Computed values

aqueous GeF3-SnH3 + OH⁻ reaction (Ge–Sn cleavage, GeSn cluster model), extra explicit waters: 3, etchant: 1 M, mechanism: associative by ωB97M-V/SMD//B3LYP-D4 (remark: this method missed its lab check; no saddle was found, so a constrained structure stands in for it) -> ΔG_TS1 referenced to the separate reactants (Ge–O bond making and H transfer, T = 25 °C) 38.9 kJ/mol
the aqueous cleavage of the Ga-Sb bond of GaCl2(H2O)-SbH2 (a cluster model of GaSb) by HBr, 3 further explicit waters, etchant at 1 mol/L, its parts already together, a path on which the metal first binds the new group by PBE0-D3(BJ)/SMD//B3LYP-D4 (remark: this method missed its lab check; includes the metal's uptake of water; the metal may hold too few waters) -> Gibbs energy at 25 °C of transition state 1 (Ga–Br formation with Ga–O scission) with respect to the infinitely separated reactants 34.6 kJ/mol, Gibbs energy change at 25 °C from the separated reactants to the first intermediate (bond uncleaved, metal bearing a new group other than water) -15.4 kJ/mol, TS2 free energy referenced to the free reactants (H-transfer step, T = 25 °C) 55.1 kJ/mol, Gibbs energy of the 2nd intermediate with respect to the infinitely separated reactants at 25 °C (bond retained, new group other than water coordinated to the metal) 36.8 kJ/mol, G(TS3, Ga-Sb breaking) − ΣG(isolated reactants) at 25 °C 56.3 kJ/mol, Gibbs energy ΔG of the post-reactive complex relative to the reactants at infinite separation (25 °C) -2.6 kJ/mol
GeH2F-GeH3 + HF reaction in water (Ge-Ge cleavage, Ge cluster model), extra explicit waters: 3, etchant: 1 M, mechanism: associative by ωB97M-V/SMD//B3LYP-D4 (remark: this method missed its lab check; in ωB97M-V/SMD it lies below a neighboring minimum, so is no barrier from that side) -> Gibbs activation energy ΔG‡ of TS1 measured from the separate reactants (2 H transfers with formation of the Ge-F bond, 25 °C) 42.4 kJ/mol
SiF3-N(SiH3)2 + NH4⁺/HF2⁻ reaction in water (Si–N cleavage, silicon nitride cluster model), associative mechanism, 3 additional explicit waters, preformed etchant complex at 1 mol/L by LC-ωPBE-D3(BJ)/SMD//B3LYP-D4 (remark: this method missed its lab check; in ωB97M-V/SMD it lies below a neighboring minimum, so is no barrier from that side) -> first transition-state free energy referenced to the reactants at infinite separation (silicon–fluorine bond formation, 25 °C) 33.0 kJ/mol
aqueous-phase reaction of OH⁻ with SiHF2-SiH3 (Si cluster model) that breaks the Si-Si bond, extra explicit waters: 3, etchant: 1 M, mechanism: associative by PBE0-D3(BJ)/SMD//B3LYP-D4 (remark: this method missed its lab check; no saddle was found, so a constrained structure stands in for it) -> ΔG_TS1 referenced to the separate reactants (Si–O bond making and H transfer, T = 25 °C) 36.1 kJ/mol
reaction of F⁻ with the SiH(SiH3)2–Br cluster model of halogen-etched Si that breaks the Si–Br bond in water, extra explicit waters: 3, etchant: 1 M, mechanism: associative by PBE0-D3(BJ)/SMD//B3LYP-D4 (remark: this method missed its lab check; no saddle was found, so a constrained structure stands in for it) -> first transition-state free energy referenced to the reactants at infinite separation (silicon–fluorine bond formation, 25 °C) 35.1 kJ/mol, Gibbs free energy change ΔG on going from the separated reactants to the second TS (Si–Br scission) at 25 °C -2.8 kJ/mol
the aqueous oxidation of the Si-As bond of Si(OH)3-AsH2 (a cluster model of arsenic-doped silicon) by H2O2, 3 further explicit waters, etchant at 1 mol/L, multistep oxidation by r2SCAN-D4/SMD//B3LYP-D4 (remark: this method missed its lab check; in ωB97M-V/SMD it lies below a neighboring minimum, so is no barrier from that side) -> ΔG_TS1 referenced to the separate reactants (Si–O bond making and H transfer, T = 25 °C) 57.4 kJ/mol, TS2 free energy referenced to the free reactants (H-transfer step, T = 25 °C) 51.9 kJ/mol
BF2-OSi(OH)3 + OH⁻ reaction in water (B–O cleavage, borosilicate glass cluster model), extra explicit waters: 3, etchant: 1 M, mechanism: associative by r2SCAN-D4/SMD//B3LYP-D4 (remark: this method missed its lab check; no saddle was found, so a constrained structure stands in for it) -> Gibbs activation energy ΔG‡ of TS1 measured from the separate reactants (2 H transfers with formation of the B-O bond, 25 °C) -26.4 kJ/mol, Gibbs free energy change ΔG on going from the separated reactants to the second TS (B–O scission) at 25 °C -24.2 kJ/mol
reaction in water in which ethaneperoxoic acid oxidizes the germanium cluster model GeH(GeH3)F-H at its Ge–H bond, 1 M etchant, +3 explicit H2O, multi-step oxidation by ωB97M-V/C-PCM//B3LYP-D4 (remark: this method missed its lab check; no saddle was found, so a constrained structure stands in for it) -> first transition-state free energy referenced to the reactants at infinite separation (germanium–oxygen bond formation, 25 °C) 40.7 kJ/mol
H3PO4 attack on a SiF3-OGe(OH)3 cluster representing oxidized SiGe with Si–O bond rupture in aqueous medium, extra explicit waters: 3, etchant: 1 M, mechanism: associative by ωB97M-V/C-PCM//B3LYP-D4 (remark: this method missed its lab check; in ωB97M-V/SMD it lies below a neighboring minimum, so is no barrier from that side) -> first transition-state free energy referenced to the reactants at infinite separation (silicon–oxygen bond formation, 25 °C) 9.9 kJ/mol, ΔG(TS4) vs. separated reactants (H transfer, 25 °C) 32.4 kJ/mol
the aqueous cleavage of the Si-O bond of Si(NH2)2(OH)-OSiH3 (a cluster model of silicon oxynitride) by water (helped by H3PO4), 3 further explicit waters, etchant at 1 mol/L, associative path by LC-ωPBE-D3(BJ)/SMD//B3LYP-D4 (remark: this method missed its lab check; the vibrations don't confirm a saddle) -> ΔG_TS1 referenced to the separate reactants (Si–O bond making and H transfer, T = 25 °C) 5.0 kJ/mol
aqueous cleavage of the Si-H bond of SiH-H on an edge of a ten-atom cage cut from silicon and capped with H, as on a (100) face (a cluster model of silicon) by HF, extra explicit waters: 3, etchant: 1 M, mechanism: associative by ωB97M-V/C-PCM//B3LYP-D4 (remark: this method missed its lab check; in ωB97M-V/SMD it lies below a neighboring minimum, so is no barrier from that side) -> Gibbs activation energy ΔG‡ of TS1 measured from the separate reactants (2 H transfers with formation of the Si-F bond, 25 °C) 91.0 kJ/mol
silicon nitride wet-etch step in which aqueous H3O⁺ breaks the Si-N bond of the model cluster Si(NHSiH3)2(NH2)-NH2 by acid hydrolysis, extra explicit waters: 3, etchant: 1 M, mechanism: associative by r2SCAN-D4/SMD//B3LYP-D4 (remark: this method missed its lab check; the vibrations don't confirm a saddle) -> first transition-state free energy referenced to the reactants at infinite separation (silicon–oxygen bond formation, 25 °C) 6.8 kJ/mol
Si–Br bond-breaking reaction of SiH2(SiH3)–Br, a cluster model for Si following halogen-based etching, with HF2⁻(aq), extra explicit waters: 3, etchant: 1 M, mechanism: associative by r2SCAN-D4/SMD//B3LYP-D4 (remark: this method missed its lab check; no saddle was found, so a constrained structure stands in for it; in ωB97M-V/SMD it lies below a neighboring minimum, so is no barrier from that side) -> first transition-state free energy referenced to the reactants at infinite separation (silicon–fluorine bond formation, 25 °C) 26.1 kJ/mol
the aqueous cleavage of the Ge-Si bond of GeH2(SiH3)-SiH3 (a cluster model of SiGe) by HO2⁻ (keeping its O-O bond), 3 further explicit waters, etchant at 1 mol/L, direct path with no adduct by ωB97M-V/SMD//B3LYP-D4 (remark: this method missed its lab check; no saddle was found, so a constrained structure stands in for it) -> Gibbs energy at 25 °C of transition state 1 (Ge–O formation with Ge–Si scission) with respect to the infinitely separated reactants 118.7 kJ/mol
aqueous reaction SiF3-OSi(NH2)3 + H3O⁺ (acid hydrolysis of the Si-O bond, silicon oxynitride cluster model), extra explicit waters: 3, etchant: 1 M, mechanism: associative by r2SCAN-D4/SMD//B3LYP-D4 (remark: this method missed its lab check; no saddle was found, so a constrained structure stands in for it) -> first transition-state free energy referenced to the reactants at infinite separation (silicon–oxygen bond formation, 25 °C) 0.1 kJ/mol
aqueous-phase oxidation of SiH(SiH3)F-SiH3 (a model cluster for silicon) by HO2⁻ at the Si-Si bond, 1 M etchant, +3 explicit H2O, multi-step oxidation by LC-ωPBE-D3(BJ)/SMD//B3LYP-D4 (remark: this method missed its lab check; no saddle was found, so a constrained structure stands in for it) -> first transition-state free energy referenced to the reactants at infinite separation (silicon–oxygen bond formation, 25 °C) 23.5 kJ/mol
the aqueous cleavage of the Si-N bond of Si(SiH3)(NH2)2-NHSiH3 (a cluster model of silicon-rich nitride) by HF with H3O⁺, 3 further explicit waters, etchant at 1 mol/L, its parts already together, associative path by ωB97M-V/C-PCM//B3LYP-D4 (remark: this method missed its lab check; in ωB97M-V/SMD it lies below a neighboring minimum, so is no barrier from that side) -> first transition-state free energy referenced to the reactants at infinite separation (silicon–fluorine bond formation, 25 °C) -24.3 kJ/mol, Gibbs free energy of TS3 (H transfer) relative to the separated reactants at 25 °C -69.2 kJ/mol
wet-chemical oxidation of the Ge-Si bond in native-oxide-capped SiGe (Ge(OSiH3)3-SiH3 cluster) by aqueous H2O2, 1 M etchant, +3 explicit H2O, multi-step oxidation by ωB97M-V/SMD//B3LYP-D4 (remark: this method missed its lab check; in ωB97M-V/SMD it lies below a neighboring minimum, so is no barrier from that side) -> ΔG_TS1 referenced to the separate reactants (Si–O bond making and H transfer, T = 25 °C) 64.5 kJ/mol
the aqueous cleavage of the Ge-O bond of GeCl3-OGeH3 (a cluster model of GeO2) by HF2⁻, 3 further explicit waters, etchant at 1 mol/L, associative path by r2SCAN-D4/SMD//B3LYP-D4 (remark: this method missed its lab check; no saddle was found, so a constrained structure stands in for it) -> first transition-state free energy referenced to the reactants at infinite separation (germanium–fluorine bond formation, 25 °C) 40.5 kJ/mol
aqueous cleavage of the Si-O bond of Si-OH at a corner of the cube Si8O12, whose other corners bear H (a cluster model of SiO2) by HF, extra explicit waters: 3, etchant: 1 M, mechanism: associative by LC-ωPBE-D3(BJ)/SMD//B3LYP-D4 (remark: this method missed its lab check; in ωB97M-V/SMD it lies below a neighboring minimum, so is no barrier from that side) -> ΔG_TS1 referenced to the separate reactants (Si–F bond making and H transfer, T = 25 °C) 29.3 kJ/mol
reaction of H3PO4(aq) with the low-k SiOCH model cluster Si(CH3)(OH)2-OSi(OH)3 that cleaves the Si–O bond, extra explicit waters: 3, etchant: 1 M, mechanism: associative by ωB97M-V/SMD//B3LYP-D4 (remark: this method missed its lab check; in ωB97M-V/SMD it lies below a neighboring minimum, so is no barrier from that side) -> first transition-state free energy referenced to the reactants at infinite separation (silicon–oxygen bond formation, 25 °C) 75.0 kJ/mol
Ge–Ge bond rupture on H₂O attack in aqueous medium (germanium represented by the cluster Ge(GeH3)2(OH)–GeH3), 3 additional explicit water molecules, pure water, direct pathway without an adduct by ωB97M-V/C-PCM//B3LYP-D4 (remark: this method missed its lab check; no saddle was found, so a constrained structure stands in for it) -> free energy of TS1 (forming Ge-O, breaking Ge-Ge) relative to isolated reactants at 25 °C 156.5 kJ/mol
water-induced Ge–O bond scission in aqueous Ge(OH)3-OGe(OH)3 (a molecular model of GeO2), microsolvated by 3 additional waters, in pure water, associative channel by PBE0-D3(BJ)/SMD//B3LYP-D4 (remark: this method missed its lab check; in ωB97M-V/SMD it lies below a neighboring minimum, so is no barrier from that side) -> first transition-state free energy referenced to the reactants at infinite separation (germanium–oxygen bond formation, 25 °C) 29.0 kJ/mol, TS2 free energy referenced to the free reactants (H-transfer step, T = 25 °C) 39.6 kJ/mol, Gibbs free energy of TS3 (H transfer) relative to the separated reactants at 25 °C 38.2 kJ/mol
silicon nitride wet-etch step in which aqueous H3O⁺ breaks the Si-N bond of the model cluster SiH(OH)2-NHSiH3 by acid hydrolysis, extra explicit waters: 3, etchant: 1 M, mechanism: associative by ωB97M-V/C-PCM//B3LYP-D4 (remark: this method missed its lab check; the vibrations don't confirm a saddle) -> first transition-state free energy referenced to the reactants at infinite separation (silicon–oxygen bond formation, 25 °C) 30.9 kJ/mol
Si–O bond cleavage in SiF3-OSi(OH)3 (a cluster model of SiO2) by H2SO4 in aqueous solution, associative mechanism, 3 additional explicit waters, preformed etchant complex at 1 mol/L by PBE0-D3(BJ)/SMD//B3LYP-D4 (remark: this method missed its lab check; no saddle was found, so a constrained structure stands in for it) -> first transition-state free energy referenced to the reactants at infinite separation (silicon–oxygen bond formation, 25 °C) 36.3 kJ/mol
Ge–Ge bond rupture on OH⁻ attack in aqueous medium (germanium represented by the cluster GeF3–GeH3), extra explicit waters: 3, etchant: 1 M, mechanism: associative by PBE0-D3(BJ)/SMD//B3LYP-D4 (remark: this method missed its lab check; no saddle was found, so a constrained structure stands in for it) -> ΔG_TS1 referenced to the separate reactants (Ge–O bond making and H transfer, T = 25 °C) 37.2 kJ/mol
the aqueous cleavage of the Si-H bond of Si(SiH3)2F-H (a cluster model of silicon) by water, 3 further explicit waters, in pure water, associative path by PBE0-D3(BJ)/SMD//B3LYP-D4 (remark: this method missed its lab check; in ωB97M-V/SMD it lies below a neighboring minimum, so is no barrier from that side) -> Gibbs activation energy ΔG‡ of TS1 measured from the separate reactants (2 H transfers with formation of the Si-O bond, 25 °C) 60.6 kJ/mol
the aqueous oxidation of the Si-Si bond of SiH2(OH)-Si(GeH3)3 (a cluster model of SiGe) by H2O2, 3 further explicit waters, etchant at 1 mol/L, multistep oxidation by ωB97M-V/SMD//B3LYP-D4 (remark: this method missed its lab check; in ωB97M-V/SMD it lies below a neighboring minimum, so is no barrier from that side) -> Gibbs activation energy ΔG‡ of TS1 measured from the separate reactants (2 H transfers with formation of the Si-O bond, 25 °C) 76.9 kJ/mol, free energy of the second transition state (2 hydrogen transfers) with respect to the isolated reactants at 25 °C 77.3 kJ/mol
the aqueous cleavage of the Si-O bond of SiF3-OB(OH)2 (a cluster model of borosilicate glass) by F⁻, 3 further explicit waters, etchant at 1 mol/L, associative path by PBE0-D3(BJ)/SMD//B3LYP-D4 (remark: this method missed its lab check; no saddle was found, so a constrained structure stands in for it) -> first transition-state free energy referenced to the reactants at infinite separation (silicon–fluorine bond formation, 25 °C) 20.6 kJ/mol
F⁻ attack on a SiF3-SnH3 cluster representing SiGeSn with Si–Sn bond rupture in aqueous medium, extra explicit waters: 3, etchant: 1 M, mechanism: associative by ωB97M-V/C-PCM//B3LYP-D4 (remark: this method missed its lab check; no saddle was found, so a constrained structure stands in for it) -> first transition-state free energy referenced to the reactants at infinite separation (silicon–fluorine bond formation, 25 °C) 29.6 kJ/mol
Si-F bond breaking on halogen-etched silicon with H2O as the attacking species (Si(SiH3)3-F cluster, aq.), microsolvated by 3 additional waters, in pure water, associative channel by LC-ωPBE-D3(BJ)/SMD//B3LYP-D4 (remark: this method missed its lab check; in ωB97M-V/SMD it lies below a neighboring minimum, so is no barrier from that side) -> Gibbs activation energy ΔG‡ of TS1 measured from the separate reactants (2 H transfers with formation of the Si-O bond, 25 °C) 68.3 kJ/mol